| Compound | Theory | Remark | Nearest-neighbor Rh distance at the saddle point of the minimum-barrier hop [angstrom] | Transition-state height above the clean surface's topmost atom, for the lowest-barrier hop [angstrom] | Bader charge at the saddle point of the lowest-barrier hop [e] | Size of the adatom's Hirshfeld spin moment at the activated state of the easiest hop [Bohr magnetons] |
|---|---|---|---|---|---|---|
| single adsorbed Rh atom on Rh(111) surface-alloyed with Co to 25% of the top layer | GGA-PBEsol | the added element's arrangement is assumed | 2.38 | 1.87 | -0.02 | 0.62 |